{"formula": "coherent Si0.5Ge0.5/Si(001) heterostructure with Si0.5Ge0.5 strained to the substrate", "case": "Si atom (bonded to 2 Si at 2.35 to 2.41 Å and 1 Ge at 2.40 Å; 2.1 Å from the defect's centre; 6.2 Å into the Si0.5Ge0.5 from the interface) at a Ge vacancy (charge -1; spin moment 1 μB; 4.9 Å into the Si0.5Ge0.5 from the interface) in a stack", "xc": "PBEsol ΔSCF on HSE06 geometries", "remark": "atoms' shifts narrowly missed their lab check; one small model of the interface; the frozen core made Si's shifts 12% too large in test molecules", "contribution of initial-state effects to the silicon 2p XPS shift compared with the same atom without the defect [eV]": -0.31, "final-state contribution to the Si 2p core-level shift relative to the same atom without the defect [eV]": -0.39}